crystal  symmetry  method  result
Y2Ni2Si3  Cmcm  DFT-r2SCAN  ⟨q_Bader⟩(Y) 1.62 e; ⟨q_Bader⟩(Ni) -0.47 e; ⟨q_Bader⟩(Si) -0.77 e
Ba2Au4ZnSi3 (barium gold zinc silicide)  P-4m2  DFT-r2SCAN  ⟨q_Bader⟩(Ba) 1.29 e; ⟨q_Bader⟩(Au) -0.93 e; ⟨q_Bader⟩(Zn) 0.40 e; ⟨q_Bader⟩(Si) 0.25 e
Mg-Ni-Ga compound MgNi12Ga3  P4/mmm  DFT-r2SCAN  ⟨q_Bader⟩(Mg) 1.59 e; ⟨q_Bader⟩(Ni) -0.25 e; ⟨q_Bader⟩(Ga) 0.46 e
BaBiO(BO3)  Pnma  DFT-r2SCAN  ⟨q_Bader⟩(Ba) 1.65 e; ⟨q_Bader⟩(Bi) 1.79 e; ⟨q_Bader⟩(B) 2.39 e; ⟨q_Bader⟩(O) -1.46 e
K2PdSe2 (potassium palladium selenide)  Immm  r²SCAN+rVV10  ⟨q_Bader⟩(K) 0.79 e; ⟨q_Bader⟩(Pd) 0.04 e; ⟨q_Bader⟩(Se) -0.81 e
Li-Nb-Rh-Bi compound LiNb3Rh4Bi4  I-42m  DFT-r2SCAN  ⟨q_Bader⟩(Li) 0.87 e; ⟨q_Bader⟩(Nb) 1.28 e; ⟨q_Bader⟩(Rh) -1.08 e; ⟨q_Bader⟩(Bi) -0.10 e
LiPbMnCl6 (lithium lead manganese chloride)  P-31c  r²SCAN+U  ⟨q_Bader⟩(Li) 0.91 e; ⟨q_Bader⟩(Pb) 1.41 e; ⟨q_Bader⟩(Mn) 1.58 e; ⟨q_Bader⟩(Cl) -0.65 e
Ca-Ni-Cu compound CaNiCu  Cm  DFT-r2SCAN  ⟨q_Bader⟩(Ca) 1.27 e; ⟨q_Bader⟩(Ni) -0.68 e; ⟨q_Bader⟩(Cu) -0.59 e